Computed values

AlVTa6 (Pm-3); r²SCAN; volume dependence of the magnetic moment, ∂ln m/∂ln V: 7.31; bulk modulus: 184 GPa
Ba8Si (I4/mmm); r²SCAN; volume dependence of the magnetic moment, ∂ln m/∂ln V: 0.54; bulk modulus: 7.7 GPa